Simulation summary

r2SCAN meta-GGA run on (11-20)-oriented Ni2Co3Fe5 surface (space group R-3m) finished: surface energy = 2.21 J/m2
r2SCAN meta-GGA run on AlTi2N MAX phase finished: net moment = 0.00 μB/atom
r2SCAN meta-GGA run on (110)-oriented AlBaNaTeO6 surface (space group F-43m) (remark: may be polar) finished: surface energy = 1.98 J/m2
r²SCAN+DMFT at 600 K with a fixed double counting run on Ti5HfC6 (space group C2/m) finished: magnetic ions' share of the states at the poorer edge of the gap by DMFT, taken as 0 if there is no gap or a wide band sets it = 0.00 %
diffusion Monte Carlo on cohesion (with LDA's fixed nodes, against r²SCAN+rVV10) run on Mg5Be7As8 (space group P21/m) finished: correction by diffusion Monte Carlo to the cohesive energy = -0.36 eV per atom
r²SCAN+U run on PtNi2O4 (space group P222_1) finished: shear modulus = 32 GPa, Young's modulus = 91 GPa
r²SCANh run on α-Ga2O3 (space group R-3c) finished: net moment = 0.00 μB/atom
r²SCAN+rVV10 run on ScCrTaO7 (space group P21/c) finished: energy of formation = -2.78 eV/atom
r²SCAN+rVV10 run on Sc2S5 (space group Imm2) finished: net moment = 0.00 μB/atom
HSE06 hybrid DFT run on CrRb2Se2 (space group Immm) finished: calculated band gap = 2.54 eV
r²SCAN+rVV10 run on Bi3InZn3 (space group P-62m) finished: energy of formation = 0.20 eV/atom
r²SCAN+D4 run on BiAgLi2 (space group Pnma) finished: bulk modulus = 39 GPa
r2SCAN meta-GGA run on Rb2KZrSeClF4 (space group I4mm) finished: volume = 25.3 Å³/atom
DFT (PBEsol) run on Al4ZnMnTi2 (space group P4/mmm) finished: energy of formation = -0.35 eV/atom
r²SCAN+U run on Mn2BeTeF4 (space group P-4) finished: volume = 21.0 Å³/atom
r2SCAN meta-GGA run on MgWAg2 (space group Fm-3m) finished: calculated band gap = 0.00 eV
r2SCAN meta-GGA run on Fe4SiAs3 (space group P63/mmc) finished: bulk modulus = 113 GPa
r2SCAN meta-GGA run on spinel Ti2MgS4 (remark: the magnetic order is undecided) finished: largest atomic moment = 0.80 μB, magnetisation = 0.17 T, size of the spin polarisation at Fermi level = 100 %, lead of parallel spins over the best other order = 2 meV per magnetic atom
r2SCAN meta-GGA run on YBa3N3 (space group P-3) (remark: the magnetic order is undecided) finished: net moment = 0.02 μB/atom
r²SCAN+rVV10 run on (110)-oriented BO surface (space group Pnnm) finished: surface energy = 0.28 J/m2
HSE06 hybrid DFT run on Tc2BiNaO6 (space group Pmn2_1) finished: calculated least direct gap = 2.58 eV
r²SCAN+rVV10 run on (ClO2F)2·HF (space group P1) finished: net moment = 0.00 μB/atom
HSE06+D3 run on CrP2N5 (space group P-1) finished: energy of formation = -0.50 eV/atom
r²SCAN+rVV10 run on NiAgPS4 (space group C2) finished: energy of formation = -0.29 eV/atom